Calculated properties

Compound, Case, Method, Remark, Result
interstitial B at the coincidence interface of Si-terminated NiSi2(111) with Ti-terminated TiN(111), "one impurity atom per 0.88 nm², near-coincidence match of 7:12 surface cells, in-plane rotation 10.9°, misfit accommodated by straining TiN -2.8% and -2.8%", RPBE, "the same calculation in r2SCAN missed its lab check; an idealized interface, with no sites tried inside the TiN; the conductor would break within itself first; a host atom has crossed to the other face", "solute-induced change in the work of separation per solute atom in the Rice-Wang model, solute on the NiSi2 side after fracture (negative = embrittling) 0.33 eV"
Σ5 (310)[001] symmetric tilt CSL boundary in L1₂ Al3Sc with Sc substituted by Cl, areal solute density 1/1.06 nm⁻², RPBE, not checked against measurements, "Rice-Wang embrittlement energy per solute atom, signed negative for embrittlers and positive for cohesion enhancers, solute not redistributed after cleavage -2.74 eV"
Al at the (21-31) twin boundary in hcp Ru, one solute atom per 0.93 nm², r2SCAN meta-GGA, only its sign was checked against measurements; the host has moments that may be an artifact, "Δ(2γ_int) per solute atom in the Rice-Wang model, solute at its most stable site on either fracture surface (negative = embrittling) -0.88 eV; change in work of separation per unit area (solute at its most stable site on either fracture surface) -0.15 J m-2"
C at the Ir(111)/β-Si3N4(0001) coincidence interface, "one impurity atom per 1.60 nm², near-coincidence match of 25:3 surface cells, in-plane rotation 30°, misfit accommodated by straining Si3N4 3.2% and 3.2%", RPBE, "the same calculation in r2SCAN missed its lab check; an idealized interface, with no sites tried inside the Si3N4; includes a transfer of charge that parted faces wouldn't have", "solute-induced change in the work of separation per solute atom in the Rice-Wang model, solute on the Si3N4 side after fracture (negative = embrittling) 1.07 eV"
Cl at the Σ5 (210)[001] symmetric tilt grain boundary in bcc Mo, one solute atom per 0.89 nm², r2SCAN meta-GGA, only its sign was checked against measurements, "Rice-Wang embrittlement energy per solute atom, signed negative for embrittlers and positive for cohesion enhancers, solute not redistributed after cleavage -3.87 eV; ΔW_sep (solute at its as-cleaved surface site) -0.70 J m-2"
Ta at the coincidence interface of Ru(0001) with Ta-terminated WC-type TaN(0001), "one impurity atom per 1.01 nm², near-coincidence match of 16:13 surface cells, in-plane rotation 13.9°, misfit accommodated by straining TaN 2.2% and 2.2%", DFT (PBEsol), "the same calculation in r2SCAN missed its lab check; an idealized interface, with no sites tried inside the TaN; the conductor would break within itself first", "solute-induced change in the work of separation per solute atom in the Rice-Wang model, solute on the TaN side after fracture (negative = embrittling) 2.29 eV"
Si at the Σ11 (113)[1-10] symmetric tilt grain boundary of fcc Al, areal solute density 1/0.93 nm⁻², DFT (PBEsol), only its sign in r2SCAN was checked against measurements, "Δ(2γ_int) per solute atom in the Rice-Wang model, solute at its most stable site on either fracture surface (negative = embrittling) -0.09 eV"
interstitial H at the coincidence interface of Pnma NiSi(010) with two sheets of graphene, "solute density one per 1.13 nm², 4:21 coincidence cell, 12.6° rotation, graphene strained by 2.4% and 1%", rev-vdW-DF2, "the same calculation in r2SCAN missed its lab check; an idealized interface, with no sites tried inside the graphene", Rice-Wang strengthening energy per solute atom (negative if embrittling) with the solute on the graphene fracture surface 1.84 eV
"Si-site As at the commensurate tetragonal WSi2(110)/TiN(111) heterointerface, Ti-terminated on the TiN side", "one impurity atom per 0.71 nm², near-coincidence match of 4:9 surface cells, in-plane rotation 0.2°, misfit accommodated by straining TiN 1.2% and 0.4%", DFT (PBEsol), "the same calculation in r2SCAN missed its lab check; an idealized interface, with no sites tried inside the TiN; the conductor would break within itself first", "solute-induced change in the work of separation per solute atom in the Rice-Wang model, solute on the TiN side after fracture (negative = embrittling) -1.08 eV"
O segregant at the Ti-terminated Mo(110)/TiN(111) coincidence interface, "one impurity atom per 0.98 nm², near-coincidence match of 14:13 surface cells, in-plane rotation 0.8°, misfit accommodated by straining TiN 0.2% and -2.7%", DFT (PBEsol), "the same calculation in r2SCAN missed its lab check; an idealized interface, with no sites tried inside the TiN", "solute-induced change in the work of separation per solute atom in the Rice-Wang model, solute on the TiN side after fracture (negative = embrittling) -2.11 eV"
interstitial B at the (211) twin boundary in θ-CuAl2, areal solute density 1/0.74 nm⁻², r2SCAN meta-GGA, not checked against measurements, "Δ(2γ_int) per solute atom in the Rice-Wang model, solute at its most stable site on either fracture surface (negative = embrittling) 0.25 eV; change in work of separation per unit area (solute at its most stable site on either fracture surface) 0.05 J m-2; E_seg^FS (interstitial in bulk CuAl2 → lowest-energy site on either fracture surface, negative = bound) -0.37 eV"
C atom at the Mo/Ta coincidence interface with Mo(110) ∥ bcc Ta(110), "solute coverage 1 atom per 0.63 nm², 9:8 coincidence cell, 19.5° rotation, Ta strained 1.1% and 1.1%", r2SCAN meta-GGA, "this method missed its lab check; an idealized interface, with no sites tried inside the Ta; an atom of the conductor has entered the other material", "Rice-Wang strengthening energy per solute atom (positive = strengthening, negative = embrittling), solute remaining on the Ta surface -1.49 eV; ΔW_sep per unit area, solute staying with the Ta slab on separation -0.38 J m-2"
Zr replacing Al at the Σ9 (221) symmetric tilt boundary about [1-10] in CsCl-type NiAl, areal solute density 1/0.74 nm⁻², DFT (PBEsol), not checked against measurements; the cut leaves faces that lie above the crystal's plain ones, "Δ(2γ_int) per solute atom in the Rice-Wang model, solute at its most stable site on either fracture surface (negative = embrittling) -0.01 eV"
P at the coincidence interface of Mo(110) with Ta-terminated WC-type TaN(0001), "one solute atom per 1.05 nm², matched at 15:14 surface cells, rotated by 0.4°, TaN strained by 1.4% and -0.7%", DFT (PBEsol), "the same calculation in r2SCAN missed its lab check; an idealized interface, with no sites tried inside the TaN", "solute-induced change in the work of separation per solute atom in the Rice-Wang model, solute on the TaN side after fracture (negative = embrittling) -1.66 eV"
Ge segregant at the N-terminated Cu(111)/TiN(111) coincidence interface, "one impurity atom per 0.66 nm², near-coincidence match of 4:3 surface cells, in-plane rotation 30°, misfit accommodated by straining TiN -2.4% and -2.4%", DFT (PBEsol), "the same calculation in r2SCAN missed its lab check; an idealized interface, with no sites tried inside the TiN", "solute-induced change in the work of separation per solute atom in the Rice-Wang model, solute on the TiN side after fracture (negative = embrittling) -2.00 eV"
Ta substituting for Ru at the Σ5 (310)[001] symmetric tilt grain boundary in RuAl with the CsCl structure, areal solute density 1/0.84 nm⁻², DFT (PBEsol), not checked against measurements, "Δ(2γ_int) per solute atom in the Rice-Wang model, solute at its most stable site on either fracture surface (negative = embrittling) -0.45 eV"
interstitial H at the metastable form of the coincidence interface of Al3Sc(111) with N-terminated wurtzite AlN(000-1), "one impurity atom per 1.16 nm², near-coincidence match of 4:13 surface cells, in-plane rotation 13.9°, misfit accommodated by straining AlN 3.2% and 3.2%", r2SCAN meta-GGA, "this method missed its lab check; an idealized interface, with no sites tried inside the AlN; the clean interface may be only metastable; the conductor would break within itself first; the fracture surfaces are metastable", "solute-induced change in the work of separation per solute atom in the Rice-Wang model, solute on the Al3Sc side after fracture (negative = embrittling) -0.55 eV; change in interfacial work of separation ΔW_sep per area, solute on the Al3Sc side after fracture -0.08 J m-2"
Ag at the fcc Cu Σ9 (221)[1-10] symmetric tilt GB, areal solute density 1/0.77 nm⁻², r2SCAN meta-GGA, only its sign was checked against measurements, "Δ(2γ_int) per solute atom in the Rice-Wang model, solute at its most stable site on either fracture surface (negative = embrittling) -0.52 eV; change in work of separation per unit area (solute at its most stable site on either fracture surface) -0.11 J m-2"
interstitial B at the (101) TB in C54-type TiSi2, "1 solute atom per 0.80 nm², axes chosen with a < b < c", r2SCAN meta-GGA, not checked against measurements; the host has moments that may be an artifact, "Δ(2γ_int) per solute atom in the Rice-Wang model, solute at its most stable site on either fracture surface (negative = embrittling) -1.34 eV; change in work of separation per unit area (solute at its most stable site on either fracture surface) -0.27 J m-2; E_seg^FS (interstitial in bulk TiSi2 → lowest-energy site on either fracture surface, negative = bound) -1.12 eV"
Al-doped Rh(111)/bcc Ta(110) coincidence interface, "solute coverage 1 atom per 0.75 nm², 6:5 coincidence cell, 19.5° rotation, Ta strained -0.4% and -2.4%", r2SCAN meta-GGA, "this method missed its lab check; an idealized interface, with no sites tried inside the Ta; the host has moments that may be an artifact; the conductor would break within itself first", "Rice-Wang strengthening energy per solute atom (positive = strengthening, negative = embrittling), solute remaining on the Ta surface 1.91 eV; ΔW_sep per unit area, solute staying with the Ta slab on separation 0.41 J m-2"
Ag at the coincidence interface of Cu(111) with Al-terminated wurtzite AlN(0001), "one solute atom per 0.72 nm², matched at 13:9 surface cells, rotated by 13.9°, AlN strained by -2.2% and -2.2%", r2SCAN meta-GGA, "this method missed its lab check; an idealized interface, with no sites tried inside the AlN; the conductor would break within itself first", "Rice-Wang strengthening energy per solute atom (positive = strengthening, negative = embrittling), solute remaining on the Cu surface -0.31 eV; ΔW_sep per unit area, solute staying with the Cu slab on separation -0.07 J m-2"
Th segregated at the Σ3 (112)[1-10] symmetric tilt grain boundary in fcc Ir, areal solute density 1/0.72 nm⁻², DFT (PBEsol), only its sign in r2SCAN was checked against measurements, "Δ(2γ_int) per solute atom in the Rice-Wang model, solute at its most stable site on either fracture surface (negative = embrittling) -3.03 eV"
W segregated at the Σ3 (112)[1-10] symmetric tilt grain boundary in fcc Rh, areal solute density 1/0.71 nm⁻², DFT (PBEsol), only its sign in r2SCAN was checked against measurements, "Δ(2γ_int) per solute atom in the Rice-Wang model, solute at its most stable site on either fracture surface (negative = embrittling) -0.29 eV"
carbon at the coincidence-lattice interface of iridium (111) with the nitrogen-terminated (0001) face of WC-type TaN, "one impurity atom per 1.02 nm², near-coincidence match of 16:13 surface cells, in-plane rotation 13.9°, misfit accommodated by straining TaN 2.7% and 2.7%", RPBE, "the same calculation in r2SCAN missed its lab check; an idealized interface, with no sites tried inside the TaN; the fracture surfaces are metastable", "Rice-Wang strengthening energy per solute atom (positive = strengthening, negative = embrittling), solute remaining on the Ir surface -1.00 eV"
C at the coincidence boundary between Mo (110) and hexagonal wurtzite AlN (000-1) terminated by N, "one impurity atom per 0.84 nm², near-coincidence match of 6:5 surface cells, in-plane rotation 19.5°, misfit accommodated by straining AlN 1.4% and -0.6%", RPBE, "the same calculation in r2SCAN missed its lab check; an idealized interface, with no sites tried inside the AlN", "Rice-Wang strengthening energy per solute atom (positive = strengthening, negative = embrittling), solute remaining on the Mo surface -0.28 eV"
"P at the Mo/SiO2 coincidence phase boundary, (110) plane of Mo against the O-terminated (0001) plane of α-quartz SiO2", "one impurity atom per 1.19 nm², near-coincidence match of 17:6 surface cells, in-plane rotation 4.7°, misfit accommodated by straining SiO2 -0.9% and -4.3%", r2SCAN meta-GGA, "this method missed its lab check; an idealized interface, with no sites tried inside the SiO2; the partner has distorted; the conductor would break within itself first; the fracture surfaces are metastable; the bare oxygen-rich face may have a lower form", "Rice-Wang strengthening energy per solute atom (positive = strengthening, negative = embrittling), solute remaining on the Mo surface -2.01 eV; ΔW_sep per unit area, solute staying with the Mo slab on separation -0.27 J m-2"
F at the coincidence interface of Ir(111) with N-terminated TiN(111), "one solute atom per 1.02 nm², matched at 16:13 surface cells, rotated by 13.9°, TiN strained by 0.8% and 0.8%", DFT (PBEsol), "the same calculation in r2SCAN missed its lab check; an idealized interface, with no sites tried inside the TiN", "solute-induced change in the work of separation per solute atom in the Rice-Wang model, solute on the TiN side after fracture (negative = embrittling) -2.24 eV"
Mn substituting for Ir at the Σ5 (310)[001] symmetric tilt grain boundary in CsCl-type IrAl, one solute atom per 0.85 nm², DFT (PBEsol), not checked against measurements, "Δ(2γ_int) per solute atom in the Rice-Wang model, solute at its most stable site on either fracture surface (negative = embrittling) -0.49 eV"
Mo at the coincidence interface of Ru(0001) with O-terminated α-quartz SiO2(0001), "one solute atom per 0.82 nm², matched at 13:4 surface cells, rotated by 13.9°, SiO2 strained by -0.9% and -0.9%", r2SCAN meta-GGA, "this method missed its lab check; an idealized interface, with no sites tried inside the SiO2; the fracture surfaces are metastable; the bare oxygen-rich face may have a lower form", "Rice-Wang strengthening energy per solute atom (positive = strengthening, negative = embrittling), solute remaining on the Ru surface 0.84 eV; ΔW_sep per unit area, solute staying with the Ru slab on separation 0.16 J m-2"
S substituting for Si at the coincidence interface of B20 CoSi(001) with Ta-terminated WC-type TaN(0001), "one impurity atom per 1.54 nm², near-coincidence match of 8:21 surface cells, in-plane rotation 0°, misfit accommodated by straining TaN -0.5% and -1.5%", DFT (PBEsol), "the same calculation in r2SCAN missed its lab check; an idealized interface, with no sites tried inside the TaN; the interface was relaxed in a higher electronic state; the conductor would break within itself first", "solute-induced change in the work of separation per solute atom in the Rice-Wang model, solute on the CoSi side after fracture (negative = embrittling) -0.39 eV"
interstitial H at the metastable form of the coincidence interface of Al-terminated θ-CuAl2(001) with N-terminated WC-type TaN(0001), "one impurity atom per 1.08 nm², near-coincidence match of 3:15 surface cells, in-plane rotation 15°, misfit accommodated by straining TaN 0.1% and -3.7%", DFT (PBEsol), "the same calculation in r2SCAN missed its lab check; an idealized interface, with no sites tried inside the TaN; the clean interface may be only metastable; a lower structure may exist; the fracture surfaces are metastable; the conductor would break within itself first", "solute-induced change in the work of separation per solute atom in the Rice-Wang model, solute on the TaN side after fracture (negative = embrittling) -1.21 eV"
F at the coincidence boundary between Rh (111) and hexagonal wurtzite AlN (000-1) terminated by N, "one impurity atom per 0.75 nm², near-coincidence match of 4:3 surface cells, in-plane rotation 30°, misfit accommodated by straining AlN -0.1% and -0.1%", DFT (PBEsol), "the same calculation in r2SCAN missed its lab check; an idealized interface, with no sites tried inside the AlN; a lower, rearranged form isn't counted; a lower, rearranged form on a fracture surface isn't counted", "Rice-Wang strengthening energy per solute atom (positive = strengthening, negative = embrittling), solute remaining on the Rh surface -2.20 eV"